First-principles data

Q: What does r2SCAN give for MgAu8Ge2 (C2/m)?
A: The resistivity times mean free path along worst axis is 17.7 ×10⁻¹⁶ Ω m².

Q: What does r2SCAN+U shifted to the HSE06 gap give for CrNb2O6 (P42/mnm, tetragonal)?
A: The refractive index at long wavelengths is 2.74, the electronic permittivity is 7.51, the refractive index at 589 nm is 2.97, the birefringence at long wavelengths is 0.472, the birefringence at 589 nm is 1.025 and the onset of direct absorption at 1 per μm is 1.27 eV.